Crystal; Space group; System; Functional; Remark; Result
tetragonal zirconium orthosilicate; I41/amd, no. 141; P atom occupying a Si lattice site, charge 0, spin 1/2, about Cs symmetry, nucleus: O with 1 P at 1.52 Å and 2 Zr at 2.28 to 2.31 Å, 2.28 Å from the atom with the most spin; r2SCAN on HSE06 geometries; "this charge is never the stable one; in a test radical the isotropic part was over 25% off the all-electron value"; "a_iso(¹⁷O) 3.06 MHz; A_dip(¹⁷O) (A∥ = A_iso + 2A_dip) -0.12 MHz"
bixbyite yttrium(III) oxide; -; Zr atom occupying an Y lattice site complexed with a Zr atom occupying an Y lattice site, charge -1, spin 1/2, on the Y site with 6 O at a mean 2.28 Å and the Y site with 6 O at a mean 2.28 Å, about C1 symmetry, nucleus: O with 1 Zr at 2.16 Å and 3 Y at 2.25 to 2.32 Å, 2.16 Å from the atom with the most spin; r2SCAN on HSE06 geometries; in a test radical the isotropic part was over 25% off the all-electron value; "a_iso(¹⁷O) -9.96 MHz; A_dip(¹⁷O) (A∥ = A_iso + 2A_dip) -3.85 MHz"
ordered Hf0.5Zr0.5O2; Pc, no. 7; Ta atom occupying a Hf lattice site complexed with a Ga atom occupying a Hf lattice site, polar orthorhombic phase, Hf and Zr in alternate (001) planes, charge -1, spin 1/2, about C1 symmetry, nucleus: O with 1 Ta at 2.11 Å, 2 Zr at 2.13 to 2.26 Å and 1 Hf at 2.27 Å, 2.11 Å from the atom with the most spin; DD-PBE0 on HSE06 geometries; -; "a_iso(¹⁷O) 1.32 MHz; A_dip(¹⁷O) (A∥ = A_iso + 2A_dip) -3.44 MHz; CQ(¹⁷O) 0.88 MHz; ∫(ρ↑ − ρ↓) dV over the atom's Voronoi cell 0.041 electrons"
sapphire (aluminium oxide); -; Si atom occupying an Al lattice site complexed with a N atom occupying an O lattice site, charge -1, spin 1/2, about C1 symmetry, nucleus: O with 3 Al at 1.78 to 1.90 Å, 2.36 Å from the atom with the most spin; DD-PBE0 on HSE06 geometries; this charge is never the stable one; "a_iso(¹⁷O) -73.3 MHz; A_dip(¹⁷O) (A∥ = A_iso + 2A_dip) -9.70 MHz; CQ(¹⁷O) 2.49 MHz; ∫(ρ↑ − ρ↓) dV over the atom's Voronoi cell 0.071 electrons"
baddeleyite (zirconium oxide); -; O vacancy complexed with a Nb atom occupying a Zr lattice site, charge -1, spin 1, on the O site with 4 Zr at a mean 2.21 Å, about C1 symmetry, nucleus: O with 3 Zr at 2.05 to 2.15 Å, 3.58 Å from the atom with the most spin; DD-PBE0 on HSE06 geometries; -; "a_iso(¹⁷O) -2.82 MHz; A_dip(¹⁷O) (A∥ = A_iso + 2A_dip) -1.38 MHz; CQ(¹⁷O) -0.70 MHz; ∫(ρ↑ − ρ↓) dV over the atom's Voronoi cell 0.029 electrons"
monoclinic HfO2; P21/c; La on Hf's site next to La on Hf's site, charge -1, spin 1/2, about C1 symmetry, nucleus: O with 3 Hf at 2.05 to 2.17 Å, 2.8 Å from the atom with the most spin; DD-PBE0 on HSE06 geometries; this charge is never the stable one; "a_iso(¹⁷O) -6.72 MHz; A_dip(¹⁷O) (A∥ = A_iso + 2A_dip) -5.90 MHz; CQ(¹⁷O) 1.37 MHz; ∫(ρ↑ − ρ↓) dV over the atom's Voronoi cell 0.033 electrons"
rutile germanium oxide; P42/mnm, no. 136; Hg atom occupying a Ge lattice site, charge +1, spin 1/2, about D2h symmetry, nucleus: O with 2 Ge at 1.87 to 1.94 Å and 1 Hg at 2.00 Å, 2.0 Å from the atom with the most spin, mean of 4 alike; HSE06 hybrid DFT; -; "a_iso(¹⁷O) -11.7 MHz; A_dip(¹⁷O) (A∥ = A_iso + 2A_dip) -8.59 MHz; CQ(¹⁷O) 11.5 MHz; asymmetry of the EFG tensor 0.76; ∫(ρ↑ − ρ↓) dV over the atom's Voronoi cell 0.046 electrons; site-projected net spin of s character (PAW sphere) 0.002 electrons"
quartz (silicon dioxide); P3221, no. 154; Os atom occupying a Si lattice site, charge +2, spin 1, about C2 symmetry, nucleus: O with 2 Si at 1.58 to 1.63 Å, 4.1 Å from the atom with the most spin, mean of 2 alike; PBEsol on HSE06 geometries; the ground state is unsure; "a_iso(¹⁷O) -1.04 MHz; A_dip(¹⁷O) (A∥ = A_iso + 2A_dip) -0.59 MHz; CQ(¹⁷O) -4.92 MHz; ∫(ρ↑ − ρ↓) dV over the atom's Voronoi cell 0.006 electrons"
hafnon (hafnium orthosilicate); -; N atom occupying an O lattice site complexed with an Al atom occupying a Si lattice site, charge +1, spin 1/2, about C1 symmetry, nucleus: O with 1 N at 1.43 Å, 1 Si at 1.75 Å and 2 Hf at 2.42 to 2.43 Å, 1.43 Å from the atom with the most spin; PBEsol on HSE06 geometries; this charge is never the stable one; "a_iso(¹⁷O) -8.73 MHz; A_dip(¹⁷O) (A∥ = A_iso + 2A_dip) -11.7 MHz; CQ(¹⁷O) -11.4 MHz; ∫(ρ↑ − ρ↓) dV over the atom's Voronoi cell 0.059 electrons"
rutile SnO2; P42/mnm; Tc on Sn's site, charge 0, spin 3/2, about D2h symmetry, nucleus: O with 3 Sn at 2.06 to 2.07 Å, 3.81 Å from the atom with the most spin, mean of 4 alike; DD-PBE0 on HSE06 geometries; -; "a_iso(¹⁷O) -1.90 MHz; A_dip(¹⁷O) (A∥ = A_iso + 2A_dip) -0.29 MHz; CQ(¹⁷O) 6.61 MHz; ∫(ρ↑ − ρ↓) dV over the atom's Voronoi cell 0.005 electrons"
bixbyite indium sesquioxide; Ia-3, no. 206; Te atom occupying an O lattice site, charge +1, spin 1/2, about C1 symmetry, nucleus: O with 4 In at 2.14 to 2.28 Å, 3.36 Å from the atom with the most spin; DD-PBE0 on HSE06 geometries; this charge is never the stable one; "a_iso(¹⁷O) -46.3 MHz; A_dip(¹⁷O) (A∥ = A_iso + 2A_dip) -8.77 MHz; CQ(¹⁷O) -2.14 MHz; ∫(ρ↑ − ρ↓) dV over the atom's Voronoi cell 0.061 electrons"
monoclinic gallia; -; Si atom occupying a Ga lattice site complexed with a Be atom occupying a Ga lattice site, charge +1, spin 1/2, on the Ga site with 4 O at a mean 1.84 Å and the Ga site with 4 O at a mean 1.84 Å, about Cs symmetry, nucleus: O with 1 Be at 1.60 Å and 2 Ga at 1.83 to 1.93 Å, 2.7 Å from the atom with the most spin, mean of 2 alike; HSE06 hybrid DFT; -; "a_iso(¹⁷O) -3.20 MHz; A_dip(¹⁷O) (A∥ = A_iso + 2A_dip) -4.05 MHz; CQ(¹⁷O) 5.56 MHz; asymmetry of the EFG tensor 0.40; ∫(ρ↑ − ρ↓) dV over the atom's Voronoi cell 0.021 electrons; site-projected net spin of s character (PAW sphere) 0.001 electrons"
antiferrodistortive strontium titanium oxide; -; Co atom occupying a Ti lattice site, charge +1, spin 1, about C1 symmetry, nucleus: O with 1 Co at 1.85 Å, 1 Ti at 2.14 Å and 4 Sr at 2.69 to 2.76 Å, 1.85 Å from the atom with the most spin; PBEsol on HSE06 geometries; "a lower, rearranged state exists; some of the distortion may be the host's own"; "a_iso(¹⁷O) -2.07 MHz; A_dip(¹⁷O) (A∥ = A_iso + 2A_dip) 3.62 MHz; CQ(¹⁷O) -8.79 MHz; ∫(ρ↑ − ρ↓) dV over the atom's Voronoi cell -0.007 electrons"
zinc(II) oxide; -; N atom occupying an O lattice site complexed with an Ag atom occupying a Zn lattice site, charge +2, spin 1, about Cs symmetry, nucleus: O with 1 N at 1.26 Å and 2 Zn at 2.11 Å, 1.26 Å from the atom with the most spin; r2SCAN on HSE06 geometries; in a test radical the isotropic part was over 25% off the all-electron value; "a_iso(¹⁷O) -34.0 MHz; A_dip(¹⁷O) (A∥ = A_iso + 2A_dip) 21.1 MHz"